First-principles data

RbFe3Mo2O11 (No. 150) was studied in r2SCAN+U, where its maximum local moment m_max equals 3.85 μB, its μ0M equals 0.00 T and its energy of the lowest non-ferromagnetic order relative to the ferromagnetic state equals -189 meV per magnetic atom.